Calculated properties

formula & theory & d(Ge-Br) to the leaving ligand in the reactant [Å] & total WMBO to the leaving ligand & relaxed bond force constant k_relaxed for the bond that dissociates [N/m] & q_Bader(LG), reactant (LG = leaving group) [e] & bond snapping energy (electronic, unrelaxed fragments) [kJ mol⁻¹] \\
\hline
gas-phase reaction GeH3Br → GeH3 + Br & PBE0-D3(BJ) & 2.306 & 0.94 & 208 & -0.50 & 361 \\
gas-phase reaction GeCl3Br → GeCl3 + Br & PBE0-D3(BJ) & 2.264 & 0.94 & 230 & -0.40 & 323 \\